Computed values

Task: estimate the DFT (r2SCAN) result for the 119Sn Mössbauer spectrum of Ba3Sn2 intermetallic (P4_32_12).
Answer: isomer shift against CaSnO3 or SnO2 (Sn) 1.94 mm/s, quadrupole splitting (Sn) -1.28 mm/s, field gradient Vzz (Sn) 15.2 ×10²¹ V/m² and field gradient's asymmetry (Sn) 0.24

Q: What does DFT (r2SCAN) give for the 119Sn Mössbauer spectrum of La2Pt4In3Sn intermetallic (P-4m2)?
A: The isomer shift against CaSnO3 or SnO2 (Sn) is 1.63 mm/s, the quadrupole splitting (Sn) is 0.34 mm/s, the field gradient Vzz (Sn) is -4.07 ×10²¹ V/m² and the field gradient's asymmetry (Sn) is 0.00.

Q: What does r2SCAN+rVV10 give for the 119Sn Mössbauer spectrum of zinc indium tin chloride ZnIn2SnCl6 (P1)?
A: The isomer shift against CaSnO3 or SnO2 (Sn) is 3.65 mm/s, the quadrupole splitting (Sn) is 1.54 mm/s, the field gradient Vzz (Sn) is -18.2 ×10²¹ V/m² and the field gradient's asymmetry (Sn) is 0.32.

Q: What does DFT (r2SCAN) give for the 119Sn Mössbauer spectrum of silver tin antimonide Ag6SnSb (Pmm2)?
A: The isomer shift against CaSnO3 or SnO2 (Sn) is 2.09 mm/s, the quadrupole splitting (Sn) is 0.14 mm/s, the field gradient Vzz (Sn) is -1.62 ×10²¹ V/m² and the field gradient's asymmetry (Sn) is 0.20.